Computed values

DFT (r2SCAN) gives Ca3Mg2Ga4 (C2/m) a shear modulus of 29.4 GPa, a Young's modulus of 71.7 GPa, a Poisson ratio of 0.22, a density of 3.44 g/cm³, a hydrostatic bulk modulus of 40.5 GPa and a universal anisotropy index of 0.85. DFT (r2SCAN) predicts that K2Ga2Sb2O7 (P-3m1) has a shear modulus of 22.0 GPa, a Young's modulus of 57.3 GPa, a Poisson ratio of 0.30, a density of 4.04 g/cm³, a hydrostatic bulk modulus of 41.1 GPa and a universal anisotropy index of 3.3.